{"formula": "gas-phase reaction CH3CH(CH3)NCHCHNH → CH3CHNCHCHNH + CH3", "xc": "a collision-limit estimate on ωB97M(2)//PBE0-D3(BJ) with Lindemann falloff", "remark": "not checked against measurements", "common logarithm of an upper bound to k in s⁻¹ at 300 °C, N2 bath gas at 100 Pa": -9.0}
{"formula": "gas-phase reaction Al(C2H5)2(acac) → Al(C2H5)2 + acac", "case": "acac: acetylacetonate", "xc": "a collision-limit estimate on ωB97M-V//PBE0-D3(BJ) with Lindemann falloff", "remark": "not checked against measurements", "common logarithm of an upper bound to k in s⁻¹ at 300 °C, N2 bath gas at 100 Pa": -31.6}
{"formula": "gas-phase reaction Rh2Cl2(PF3)4 → Rh2Cl2(PF3)3 + PF3", "xc": "a collision-limit estimate on PBE0-D3(BJ) with Lindemann falloff", "remark": "not checked against measurements", "common logarithm of an upper bound to k in s⁻¹ at 300 °C, N2 bath gas at 100 Pa": -0.1}
{"formula": "gas-phase reaction ZrF3 → ZrF2 + F", "xc": "a collision-limit estimate on CCSD(T)//PBE0-D3(BJ) with Lindemann falloff", "remark": "not checked against measurements; a ground state's spin is unsure", "common logarithm of an upper bound to k in s⁻¹ at 300 °C, N2 bath gas at 100 Pa": -46.7}
{"formula": "gas-phase reaction WO2F → WO2 + F", "xc": "a collision-limit estimate on CCSD(T)//PBE0-D3(BJ) with Lindemann falloff", "remark": "not checked against measurements", "common logarithm of an upper bound to k in s⁻¹ at 300 °C, N2 bath gas at 100 Pa": -39.2}
{"formula": "the gas-phase reaction HfCl3 → HfCl2 + Cl", "xc": "a collision-limit estimate on CCSD(T)//PBE0-D3(BJ) with Lindemann falloff", "remark": "not checked against measurements", "common logarithm of an upper bound to k in s⁻¹ at 300 °C, N2 bath gas at 100 Pa": -30.2}
{"formula": "gas-phase reaction Al(CH3CH(CH2)CH3)F2 → Al(CH3CH(CH2)CH3)F + F", "xc": "a collision-limit estimate on PBE0-D3(BJ) with Lindemann falloff", "remark": "not checked against measurements", "common logarithm of an upper bound to k in s⁻¹ at 300 °C, N2 bath gas at 100 Pa": -40.2}
{"formula": "gas-phase reaction CH3NCNCH3 → CH3NC + CH3N", "xc": "a collision-limit estimate on ωB97M-V//PBE0-D3(BJ) with Lindemann falloff", "remark": "not checked against measurements; the products need a change of spin", "common logarithm of an upper bound to k in s⁻¹ at 300 °C, N2 bath gas at 100 Pa": -11.2}
{"formula": "gas-phase reaction Al(EtCp)(CH3)2 → Al(EtCp)(CH3) + CH3", "xc": "a collision-limit estimate on ωB97M-V//PBE0-D3(BJ) with Lindemann falloff", "remark": "not checked against measurements", "common logarithm of an upper bound to k in s⁻¹ at 300 °C, N2 bath gas at 100 Pa": -12.1}
{"formula": "gas-phase reaction Rh(EtCp)(CO)2 → Rh(CO)2 + EtCp", "xc": "a collision-limit estimate on r²SCAN-D4//PBE0-D3(BJ) with Lindemann falloff", "remark": "not checked against measurements", "common logarithm of an upper bound to k in s⁻¹ at 300 °C, N2 bath gas at 100 Pa": -11.9}
{"formula": "gas-phase reaction TiCl3 → TiCl2 + Cl", "xc": "a collision-limit estimate on ωB97M-V//PBE0-D3(BJ) with Lindemann falloff", "remark": "not checked against measurements", "common logarithm of an upper bound to k in s⁻¹ at 300 °C, N2 bath gas at 100 Pa": -24.8}
{"formula": "gas-phase reaction Mo(acac)3 → Mo(acac)2 + acac", "case": "acac: acetylacetonate", "xc": "a collision-limit estimate on ωB97M(2)//PBE0-D3(BJ) with Lindemann falloff", "remark": "not checked against measurements", "common logarithm of an upper bound to k in s⁻¹ at 300 °C, N2 bath gas at 100 Pa": -15.7}
{"formula": "the gas-phase reaction CpH → Cp + H", "xc": "a collision-limit estimate on ωB97M-V//PBE0-D3(BJ) with Lindemann falloff", "remark": "not checked against measurements", "common logarithm of an upper bound to k in s⁻¹ at 300 °C, N2 bath gas at 100 Pa": -13.9}
{"formula": "gas-phase reaction Al(C2H5)2(CH3) → Al(C2H5)(CH2)(CH3) + CH3", "xc": "a collision-limit estimate on r²SCAN-D4//PBE0-D3(BJ) with Lindemann falloff", "remark": "not checked against measurements", "common logarithm of an upper bound to k in s⁻¹ at 300 °C, N2 bath gas at 100 Pa": -9.1}
{"formula": "gas-phase reaction CH2CHCHCCCH2 → CH2CCHCCCH2 + H", "xc": "a collision-limit estimate on ωB97M(2)//PBE0-D3(BJ) with Lindemann falloff", "remark": "not checked against measurements", "common logarithm of an upper bound to k in s⁻¹ at 300 °C, N2 bath gas at 100 Pa": -17.3}
{"formula": "gas-phase reaction MoI3 → MoI2 + I", "xc": "a collision-limit estimate on CCSD(T)//PBE0-D3(BJ) with Lindemann falloff", "remark": "not checked against measurements", "common logarithm of an upper bound to k in s⁻¹ at 300 °C, N2 bath gas at 100 Pa": -9.9}